{"formula": "In2Al2SeS3", "sg": "Cm", "xc": "DFT-PBEsol", "remark": "doubtful: the cell and its end members may not have kept one structure", "ΔH_mix relative to InAlS₂ (C2/m) and InAlSe₂ (C2/m) [meV/atom]": 7.771}